First-principles data

O guest atom in an interstitial hole of the asymmetric 77° (9 -5 -4 -3)/(-3 8 -5 -7) grain boundary of A3 (hcp) Ru, 116 sites prescreened with a machine-learned potential, this one at rank 85 from the most stable, 1.09 solute atoms per square nanometre by DFT-r2SCAN (remark: may depend on the cell's size) -> minimum O–Ru separation 1.91 angstrom, QTAIM (Bader) atomic charge of the O solute -0.97 e, Voronoi volume of the O solute 10.1 Å3